When FeNb2 in P-3m1 (under 2.5 GPa pressure) is calculated with DFT-PBEsol (remark: without LO-TO splitting), the highest zone-center phonon is 268 cm-1.
We ran DFT-PBEsol on Zn3Cd2S3Se2 in Imm2 ((010) biaxial strain, ε = +2%) (remark: doubtful) and found that its mean electronic relative permittivity is 6.904 and its long-wavelength refractive index (mean over directions) is 2.627.